HSE06 + SOC gives the Si0.5Ge0.5/Si0.65625Ge0.34375 heterojunction on Si0.5Ge0.5(001) a barrier height for electrons going from Si0.5Ge0.5 to Si0.65625Ge0.34375 of -0.145 eV, a barrier height for holes going from Si0.5Ge0.5 to Si0.65625Ge0.34375 of 0.0924 eV, a calculated band gap Eg of Si0.5Ge0.5 of 0.968 eV and a calculated band gap Eg of Si0.65625Ge0.34375 of 0.916 eV.
HSE06 + SOC predicts that In0.3125Ga0.6875As0.1875Sb0.8125/Al0.75Ga0.25As0.0625Sb0.9375 on GaSb(001) has a barrier height for electrons going from In0.3125Ga0.6875As0.1875Sb0.8125 to Al0.75Ga0.25As0.0625Sb0.9375 of 0.788 eV, a barrier height for holes going from In0.3125Ga0.6875As0.1875Sb0.8125 to Al0.75Ga0.25As0.0625Sb0.9375 of 0.331 eV, a calculated band gap Eg of In0.3125Ga0.6875As0.1875Sb0.8125 of 0.292 eV and a calculated band gap Eg of Al0.75Ga0.25As0.0625Sb0.9375 of 1.41 eV.